Computed values

Crystal & Symmetry & Case & Theory & Remark & Result \\
\hline
a-InGaZnO$_{4}$ obtained at a quenching rate of 3 K ps⁻¹ & - & O atom (bonded to 2 In and 2 Ga; 3.97 Å from the defect) at an O vacancy holding one H (charge -1; as H on metal; the missing O was bonded to 2 In and 2 Zn; nearest metals In at 1.7 Å, Zn at 1.9 Å, In at 2.1 Å, Zn at 2.4 Å and Ga at 3.4 Å) & r2SCAN & such values missed their lab check; a learned potential made the glass; it may ionize in a larger cell; metals trap two of the electrons, and in HSE06 such forms are almost never as stable as charge +1 & ¹⁷O quadrupole coupling constant (C_Q) -2.54 MHz; η$_{Q}$ 0.69 \\
hydroxylated (0001) surface of α-Al$_{2}$O$_{3}$ with a bridging OH density of 15.3 nm⁻² & - & C atom (bonded to 3 H and N; one of 2 alike) of intact adsorbed AlH3(NEtMe2), adsorption density 0.73 nm⁻² & r2SCAN ΔSCF on r2SCAN+rVV10 geometries & not checked against measurements & core-level C 1s binding-energy shift (relative to C bonded to 3 H and N in gaseous AlH3(NEtMe2)) -1.24 eV; initial-state part of the C 1s shift (relative to C bonded to 3 H and N in gaseous AlH3(NEtMe2)) -0.58 eV; final-state (screening) part of the C 1s shift (relative to C bonded to 3 H and N in gaseous AlH3(NEtMe2)) -0.66 eV \\
amorphous Ta$_{2}$O$_{5}$ surface with an OH density of 4.7 nm⁻² & - & reaction O-Ti(NMe2)3* + H2O → O-Ti(NMe2)2(OH)* + HNMe2 (co-reactant's ligand exchange; following O-H* + Ti(NMe2)4 → O-Ti(NMe2)3* + HNMe2; the grafted Ti is bonded to two O and one OH of the surface), A = 1.27 nm² per surface cell & RPBE//r2SCAN+rVV10 & not checked against measurements; one patch of a glass that a learned potential made; other bonds change too & overall reaction energy, from separated reactants to separated products -1.65 eV; reaction energy excluding product desorption (separated reactants to adsorbed products) -1.34 eV; desorption energy E$_{des}$ (gaseous product) -0.31 eV \\
zinc-blende SiGe & - & Ta replacing Si (TaSi), an ordered alloy, charge 0, spin 1/2, about D2d symmetry, nucleus: Ge with 4 Si at 2.40 Å, 8.21 Å from the atom with the most spin, mean of 8 alike & HSE06 & the isotropic part lacks core polarization & ⁷³Ge isotropic HF parameter a -0.50 MHz; anisotropic ⁷³Ge hyperfine coupling constant b (A∥ = a + 2b) -0.02 MHz \\
wurtzite gallium nitride & - & Li–Be defect pair (Li$_{\mathrm{Ga}}$–Be$_{\mathrm{i}}$), charge +1, spin 1/2, about Cs symmetry, nucleus: Ga with 4 N at 1.94 to 1.95 Å, 4.73 Å from the atom with the most spin, mean of 2 alike & PBEsol on HSE06 geometries & - & ⁶⁹Ga nuclear quadrupole coupling eQV_zz/h -2.37 MHz; spin density integrated over the atom's Voronoi cell 0.002 electrons \\
N$_{2}$H$_{4}$* on (CH$_{3}$)$_{3}$CN-precovered Mo(110), 2.9 (CH$_{3}$)$_{3}$CN nm⁻² & - & in-plane cell area 1.75 nm² & optB88-vdW//rev-vdW-DF2 & the same calculation in rev-vdW-DF2 missed its lab check on clean surfaces & adsorption energy E$_{ads}$ (negative = bound) -1.16 eV \\
reactant adduct in the vapor-phase ligand-exchange step Ta(CH$_{3}$)$_{3}$Cl$_{2}$ + GeH$_{4}$ → TaH(CH$_{3}$)$_{3}$Cl + GeH$_{3}$Cl & - & 2S+1 = 1 & r2SCAN-D4//ωB97X-D3(BJ) & not checked against measurements & H − H(separated reactants) at 298 K -3.1 kJ/mol \\
titanium nitride & Fm-3m, No. 225 & randomly distributed substitutional Mo on Ti sites, 24% of Ti sites, equivalent to 12.0 per 100 total lattice sites, no thermal vibrations, isotropic average & LDA + Kubo-Greenwood on PBEsol geometries & - & electrical resistivity in the T → 0 limit 102 micro-ohm cm; ρ$_{res}$/c (c = defect concentration) 8.5 μΩ cm per % of sites \\